amorphous SiO2 with 4.1 OH per nm², (ethylcyclopentadienyl)(pyrrolyl)ruthenium adsorbed on a full inhibitor layer of acetic acid (bound by AcOH + OH* → C2H3O2* + H2O; 3.4 per nm²), 1.45 nm² cell | rev-vdW-DF2//r2SCAN+rVV10 (remark: not checked against measurements; one patch of a glass that a learned potential made; the slab has a lower form) | non-dissociative adsorption energy (negative if bound) -0.63 eV